{"compound": "WTaS2Se2", "space_group": "Cm", "method": "r2SCAN+D3(BJ)", "lattice constant a [Å]": 12.64, "lattice constant b [Å]": 3.315, "lattice constant c [Å]": 5.754, "density [g/cm³]": 8.180, "mean distance to the nearest neighbour [Å]": 2.461, "β of the conventional cell [°]": 98.84}
{"compound": "GaIn3TeS3", "space_group": "Pm", "system": "neutral antisite S on the Te sublattice, calculated in a cell of 32 atoms", "method": "DFT (r2SCAN)", "calculated widest gap near the Fermi level [eV]": 1.583, "calculated gap between filled and empty levels [eV]": 1.583}
{"compound": "Ni2InSn2", "space_group": "Pmmn", "method": "DFT (PBEsol)", "lowest optical phonon at the zone centre (negative if imaginary) [cm⁻¹]": 51.11}
{"compound": "Ni2Ta", "space_group": "Fmmm", "method": "DFT (PBEsol)", "density [g/cm³]": 12.93, "mean distance to the nearest neighbour [Å]": 2.569, "mean distance from Ni to its 12 nearest neighbours [Å]": 2.669}
{"compound": "Nb2WTaSi4P4", "space_group": "I4mm", "method": "DFT (PBEsol)", "longitudinal speed of sound in a polycrystal [km/s]": 6.923, "transverse speed of sound in a polycrystal [km/s]": 4.065, "elastic Debye temperature [K]": 548.7}
{"compound": "FeNaSe2O8", "space_group": "C2/m", "system": "Cl at the O position (site 3 of 3), 1 out of 24", "method": "DFT (PBEsol)", "net spin moment of the cell [μB]": 14, "largest spin moment on one atom [μB]": 3.747}
{"compound": "Zr3MgN", "space_group": "Pm-3m", "method": "r2SCAN+rVV10+SOC", "density of states within about 0.4 eV of the Fermi level [states/eV per atom]": 0.532}
{"compound": "Ga4Al2PBi4Sb", "space_group": "P1", "method": "DFT (r2SCAN)", "formation energy [eV per atom]": -0.1}
{"compound": "Sr2CuCrO3S", "space_group": "P4/nmm", "system": "(100) surface, 9.7 Å film", "method": "DFT (PBEsol)", "magnetic moment [μB per atom]": 0.4}
{"compound": "Rh2BaF12", "space_group": "P-1", "system": "nanosheet, 1-layer", "method": "HSE06+D3(BJ)", "magnetic moment [μB per atom]": 0.3}
{"compound": "PdFe5", "space_group": "P2/m", "method": "r2SCAN+rVV10", "magnetic moment [μB per atom]": 2.4}
{"compound": "Ti4Mo3", "space_group": "Cm", "system": "(010) surface, 6.3 Å film", "method": "hybrid DFT (HSE06)", "calculated band gap [eV]": 0.0}
{"compound": "double perovskite HoBa2SbO6", "method": "PBEsol+SOC", "remark": "not the ground state; doubtful", "largest spin moment on one atom [μB]": 3.715, "largest orbital moment on one atom, in size [μB]": 3.184}
{"compound": "Mn5Si3-type Zr5Si3", "space_group": "P63/mcm", "system": "Mo substituting for Zr (8-fold site), 1 in 20", "method": "r2SCAN+SOC", "substitution energy [eV]": 0.5}
{"compound": "AlAgLa4", "space_group": "P4/mmm", "system": "(110) surface, slab thickness = 5.4 Å", "method": "r2SCAN+rVV10", "density of states within about 0.2 eV of the Fermi level [states/eV per atom]": 1.021}
{"compound": "Ag3AsO4", "space_group": "P-43n", "system": "Al at the Ag position, 16.7% Al doping", "method": "DFT (r2SCAN)", "mean distance from the doped site to its 4 nearest neighbours [Å]": 1.763, "change in volume per atom [%]": -6.720}